optB88-vdW//rev-vdW-DF2 gives the reaction Al(C2H5)2(Cp)* → Al(C2H5)2* + (Cp)* on Al-terminated θ-CuAl2(001) (remark: the same calculation in rev-vdW-DF2 missed its lab check) an activation energy from the adsorbed reactant of 0.18 eV and an ETS − E(gas-phase reactant) of -0.97 eV.
DFT-PBEsol predicts that the band of the rock of SiH3 bonded to Ge (4 modes per cell) at the reacting site after the step Si2H6(g) → SiH3* + SiH3* (at two bonded surface atoms (bare Ge and bare Ge)) on Si(110) slab with H atoms on the remaining surface sites (cell area 1.3 nm²) (remark: not checked against measurements; the product may have lower forms) has an IR band intensity per simulation cell (electric field along the surface normal) of 1.9 km/mol.
scalar-relativistic r2SCAN predicts that an isolated neutral Te–I atom pair (lowest-energy spin-unrestricted solution found) (remark: spin-contaminated, so the true ground state's may differ) has a difference between the numbers of majority- and minority-spin electrons at 0.9 Å of 1.
rev-vdW-DF2 predicts that the Ir(CH3NC(CH3)NCH2) adspecies on (110)-oriented IrAl ending in a mixed Al/Ir layer has a total net Bader charge summed over the adsorbate atoms of -1.15 e, an adsorbate-induced work function change, one adsorbate per 1.02 nm² of -1.46 eV and a highest harmonic wavenumber of the adsorbate of 3073 1/cm.
harmonic transition-state theory on optB88-vdW//rev-vdW-DF2 gives the elementary step SiHF3* + * → SiHF2* + F* on Ru(0001) (remark: the same calculation in rev-vdW-DF2 missed its lab check on barriers; the path may rise further; it probably has a faster way to split; only an estimate, as no saddle converged) a log10 of the forward rate coefficient in s⁻¹ at 200 °C of 3.8, a log10 of the forward rate coefficient in s⁻¹ at 300 °C of 5.2, a log10 of the forward rate coefficient in s⁻¹ at 400 °C of 6.2, a log₁₀(k_−1/s⁻¹), reverse step, per site with θ = 1 for each reacting adsorbate, T = 300 °C of 1.2 and a log10 of the reaction probability per incident gas molecule at 300 °C of -7.6.
r2SCAN-D4/SMD//B3LYP-D4 gives the attack of H2SO4(aq) that breaks the Si–N bond of Si(NH2)2F-NHSiH3 (a cluster representing silicon nitride) (3 further explicit waters, etchant at 1 mol/L, its parts already together, a second alternative to the lowest path found, associative path) (remark: this method missed its lab check; the vibrations don't confirm a saddle; ωB97M-V's Si-N barriers are far below those from measured etch rates) a maximum Gibbs energy rise from the reactants or any minimum to a later transition state at 25 °C of 33.9 kJ/mol.
r2SCAN+rVV10 predicts that RuO4 adsorbed on AlN(0001), with NH2 on three in four of the top Al atoms and NH3 on the rest (1.00 nm² cell) (remark: not checked against measurements; the polar slab has an unscreened field) has an adsorption energy for molecular (undissociated) adsorption, negative if favourable of -0.50 eV.
HSE06-D3(BJ)//r2SCAN+rVV10 predicts that the reaction EtOH → OEt* + H* (by O-H scission; EtOH = ethanol) on amorphous Ta2O5 surface bearing 4.7 OH groups per nm² (1.27 nm² supercell) (remark: not checked against measurements; one patch of a glass that a learned potential made; the slab has a lower form) has a reaction energy from the separated reactants to the adsorbed products of -0.98 eV.
DFT-r2SCAN predicts that an O atom (bonded to 4 In; 3.12 Å from the defect) at an O vacancy holding two H (charge 0; as two H on metals; the missing O was bonded to 3 In; nearest metals In at 2.0 Å, In at 2.2 Å, In at 2.5 Å, Zn at 2.6 Å and In at 3.6 Å) in amorphous mixed oxide of indium, gallium and zinc in the atomic proportions 3:1:1 (remark: not checked against measurements; a learned potential made the glass; with the core hole its sign may differ) has an initial-state chemical shift of the O 1s binding energy from its mean in the defect-free film of 0.13 eV and an initial-state chemical shift of the O 1s XPS binding energy from the same atom's defect-free value of -0.11 eV.
r2SCAN+rVV10 predicts that the ligand transfer F* + AlCl(CH3)2 → CH3* + AlFCl(CH3), which hands CH3 to a top Si atom (originally bonded to 3 O and 1 F) on α-cristobalite SiO2(101), θ(F) = 4.9 nm⁻² (1.63 nm² surface cell) (remark: not checked against measurements) has an adsorption energy E_ads prior to reaction, with negative values for exothermic adsorption of -0.59 eV, an E_rxn, isolated reactants to isolated products of -0.58 eV, an E(adsorbed products) − E(separated reactants) of -1.23 eV and an energy to desorb the gaseous product of 0.65 eV.
B3LYP-D4/C-PCM with no outer waters gives aqueous [Cu(C2H3O2)2]⁻ (linear, singlet, ligand bound by 2 carboxyl O; ligand, in any protonation state: acetate) a maximum harmonic vibrational wavenumber of 3160 1/cm.
rev-vdW-DF2//r2SCAN+rVV10 gives the reaction MoOF4 → MoF4* + O* on bare TiN(100) (1.16 nm² cell) (remark: not checked against measurements) a reaction energy from the separated reactants to the adsorbed products of -3.20 eV.
DD-r2SCAN + one-dimensional multiphonon theory with HSE06 coupling predicts that a Li-on-Zn substitution in IGZO (space group P2/m) (cation-ordered structure, total magnetic moment 1 μB for q = 0 and 0 μB for q = -1) (remark: such values missed their lab check badly, and real capture can be far faster) has an electron-capture cross section of the 0 charge state at room temperature, direct multiphonon process of 3.1e-21 cm².
DFT-HSE06 predicts that V_O with added F near the a-HfO2/a-In2O3 interface (0.6 Å into the a-In2O3 from interface 1) (remark: one site in one model) has an integrated spin density in charge state +1 of 0.00 Bohr magnetons, a minimum bond length at the F atom (F–In bond), charge state +1 of 2.189 Å and an IAO-based partial atomic charge on F at total charge +1 of -0.50 e.
HSE06 on r2SCAN geometries predicts that an O atom (bonded to 1 Ga and 3 Zn; 2.98 Å from the defect) at interstitial H (charge -1; as H on metal; nearest metals Ga at 1.6 Å, In at 2.2 Å, Zn at 2.5 Å, In at 3.4 Å and Ga at 3.5 Å) in amorphous mixed oxide of indium, gallium and zinc in the atomic proportions 1:1:4 (remark: such values missed their lab check; a learned potential made the glass; usually not the lowest form at this charge; includes a lasting rearrangement of the glass) has a NQCC C_Q for ¹⁷O of 2.55 MHz.
r2SCAN+rVV10 gives aminated monoclinic HfO2(001), with 3.8 bridging NH2 and 3.8 bridging OH per nm², after replacing 2.8 NH2 per nm² by Br (1.05 nm² cell) (remark: the starting surface has a lower form) a q_Hf from Bader analysis before modification, averaged over surface Hf that will bond to 1 added Br of 2.66 e, a mean net atomic charge (Bader) after modification, surface Hf with 1 added Br neighbours of 2.64 e, a mean d(Hf–O) of intact back bonds, pre-modification, surface Hf receiving 1 added Br of 2.086 Å and an avg. Hf-O back bond length, modified surface, intact bonds, surface Hf with 1 added Br of 2.099 Å.
r2SCAN-D4//ωB97X-D3(BJ) gives the reactant complex of the gas-phase oxygen transfer RhCl(PF3) + N2O → RhOCl(PF3) + N2 (spin triplet) (remark: not checked against measurements) a relative enthalpy at 298 K (vs. separated reactants) of -30.9 kJ/mol.
RPBE on rescaled rev-vdW-DF2 geometries predicts that Si-terminated CoSi2(111) with one Co atom 0.7 Å below the surface replaced by W (remark: the same calculation in rev-vdW-DF2 missed its lab check on pure metals; the thin clean slab is slightly more stable with its upper planes slid) has a W_Co defect formation energy (μ_W from solid W, μ_Co from ferromagnetic bulk Co) of 1.96 eV and a segregation energy relative to the equivalent site 3.8 Å below the surface (negative if this site is favored) of -0.46 eV.
a collision-limit estimate on ωB97M(2)//PBE0-D3(BJ) predicts that the gas-phase reaction SrI2 → SrI + I (remark: not checked against measurements) has an upper bound on log10(k∞/s⁻¹) at 200 °C of -22.0, an upper bound on log10(k∞/s⁻¹) at 300 °C of -15.4 and an upper bound on log10(k∞/s⁻¹) at 400 °C of -10.7.
rev-vdW-DF2 with spin-orbit coupling gives a 5-layer stack of BN in Ab Ca Ab Ca Ab stacking (site letters run upward through the stack, cations lowercase and anions uppercase) (remark: not checked against measurements) an electrostatic potential offset of layer 2 relative to layer 1 (averaged over each layer's atoms, layers labelled from the bottom) of -102.9 mV, an electrostatic potential offset of layer 3 relative to layer 2 (averaged over each layer's atoms, layers labelled from the bottom) of 131.7 mV, an electrostatic potential offset of layer 4 relative to layer 3 (averaged over each layer's atoms, layers labelled from the bottom) of -131.7 mV and an electrostatic potential offset of layer 5 relative to layer 4 (averaged over each layer's atoms, layers labelled from the bottom) of 102.9 mV.
DFT-HSE06 predicts that a-In-Ga-Zn-O (In:Ga:Zn = 1:4:1) containing an H_i defect (remark: a learned potential made the glass; not checked against measurements; some of its traps are shallow in r2SCAN, and may ionise in a larger cell) has a standard deviation among sites of the energy of the hydroxyl form with two neighbouring trapped electrons minus that of the hydride form in the -1 charge state of 0.53 eV.
DFT-r2SCAN gives wz-AlN:Mg,Hf with 8.33% Mg and 8.33% Hf as percentages of all cation sites ((0001) film, +1% biaxial strain, one Al40Mg4Hf4N48 SQS, single-domain) (remark: not checked against measurements) a piezoelectric modulus e33 of 2.09 C/m2, a piezoelectric modulus e31 of -0.59 C/m2, a piezoelectric modulus e15 of -0.22 C/m2 and an e31,eff of a substrate-clamped thin film of -1.44 C/m2.
harmonic transition-state theory on RPBE//rev-vdW-DF2 gives SiCl2I* → SiClI* + Cl* on Co/Si-terminated CoSi(100) a log10 of the forward rate coefficient in s⁻¹ at 200 °C of 9.4, a log10 of the forward rate coefficient in s⁻¹ at 300 °C of 10.0, a log10 of the forward rate coefficient in s⁻¹ at 400 °C of 10.4 and a log₁₀(k_−1/s⁻¹), reverse step, per site with θ = 1 for each reacting adsorbate, T = 300 °C of 11.6.
rev-vdW-DF2 gives CH3NC(CH3)N_ads → CH3NC(CH2)N_ads + H_ads on aluminum-terminated RuAl(100) (remark: this method missed its lab check; the program warned about an electronic state) an activation energy from the adsorbed reactant of 1.26 eV.